Calculated properties

Crystal & System & Theory & Remark & ⁶⁷Zn quadrupole coupling C_Q (eQV_zz/h) [MHz] & Quadrupolar asymmetry \\
\hline
am-InGaZnO₄ & Zn atom (bonded to 5 O at 1.93 to 2.22 Å), defect-free, quenched sample 8 & r²SCAN & such values missed their lab check; a learned potential made the glass & -24.5 & 0.50 \\